alpha-GaN, Li_{Ga}-F_{N} associate, charge-state-specific ground-state geometry by DD-r²SCAN (remark: not checked against measurements) → Ω_rel at q = 0 3.7 Å^3, rate of change of formation energy with (001) in-plane biaxial tensile strain at charge 0 -85 meV/%, dE_f/dε for uniaxial stress ∥ [100] (ε > 0 in tension, q = 0, min. over orientations) -29 meV/%, strain derivative of the defect formation energy for uniaxial stress along [100] (tensile strain positive), charge state 0, maximum over defect orientations -28 meV/%
organosilicate glass (SiCOH) with CH2 as a quarter of its bridges (modelled as Si32C16O48H32), reaction Si-O + H2 → Si-H + H-O of one molecule with one Si-O bond, lowest found in a search over such bonds by r²SCAN+rVV10 (remark: this method missed its lab check on reaction energies; the glass is a bond-switching model) → reaction energy relative to the gas-phase molecule and the pristine glass (negative = exothermic) 0.81 eV
a-SiO2 with OH coverage of 4.1 nm⁻², Si atom (in C3H9O3Si; bonded to 3 O, and to O of the surface) of the adsorbed product of the step O-H* + SiPh(OMe)3 → O-Si(OMe)3* + C6H6, surface coverage 0.69 nm⁻² by PBEsol ΔSCF on r²SCAN+rVV10 geometries (remark: its lab check passed, but had no case like this; one small patch, and a learned potential made the glass; the surface is metastable, as it has a lower form; the product may have lower forms) → Si 2p3/2 core ionization energy (relative to the vacuum level of the surface with no adsorbate, calibrated using one experimental peak) 108.05 eV, XPS chemical shift of Si 2p3/2 from the substrate component -0.54 eV
reaction Ta(N(CH3)2)5(g) + 3 Al(CH3)3(g) → Al3Ta(s) + 5 CH3NCH2(g) + 2 C2H6(g) + 5 CH4(g) by ωB97M(2) with measured sublimation enthalpies and rev-vdW-DF2's formation energy of the solid (remark: the same calculation in ωB97M-V missed its lab check) → reaction enthalpy ΔH at T = 298 K 1.65 eV
Ga–P bond cleavage in Ga(OH)2(H2O)-PH2 (a cluster model of GaP) by HF in aqueous solution, 1 further explicit water, etchant at 1 mol/L, a path on which the metal first binds the new group by r²SCAN-D4/SMD//B3LYP-D4 (remark: this method missed its lab check; includes the metal's uptake of water; the metal may hold too few waters) → ΔG_RC relative to isolated reactants (T = 25 °C) -18.0 kJ mol⁻¹, G(TS1) − ΣG(isolated reactants) at 25 °C (Ga–F bond formation and 2 H transfers) 12.9 kJ mol⁻¹, relative Gibbs energy of intermediate 1 (bond intact, new group other than H2O on the metal center, 25 °C, separated reactants = 0) -33.6 kJ mol⁻¹, Gibbs energy ΔG at 25 °C of transition state 2 (3 hydrogen transfers) referenced to infinitely separated reactants 20.3 kJ mol⁻¹, relative Gibbs energy ΔG of INT2 (bond uncleaved, incoming non-water group bound to the metal, 25 °C, separated reactants as zero) -9.3 kJ mol⁻¹, Gibbs free energy change from the separated reactants to the product complex at 25 °C -23.9 kJ mol⁻¹
the gas-phase ion-pair formation e⁻ + V(NEtMe)4 → V(NEtMe)3⁻ + NEtMe⁺ (rearranged) + e⁻ by B2GP-PLYP-D3(BJ)//ωB97X-D3(BJ) (remark: not checked against measurements) → thermochemical threshold E_th(0 K) 7.90 eV
molecular H2 at an interstitial site in a-In-Zn-O (In:Zn atomic ratio 2:1), mean over sites next to voids by r²SCAN + transition-state theory (remark: a learned potential made the glass; not checked against measurements; only 4 of 8 sites gave a value) → log10 of the per-second rate of H2 relocation over the lowest barrier, 0 charge state, 100 °C 0.0, log10 of the per-second rate of H2 relocation over the lowest barrier, 0 charge state, 250 °C 3.5, log10 of the per-second rate of H2 relocation over the lowest barrier, 0 charge state, 400 °C 5.4
fragmentation of surface-bound SiH3SiH2SiH2 into surface-bound SiH2SiH2 and SiH3 on the Si-terminated (021) plane of C49-type TiSi2 (a shortest, b longest) by r²SCAN+rVV10//rev-vdW-DF2 (remark: not checked against measurements) → reaction energy at infinite separation of the adsorbed species -1.56 eV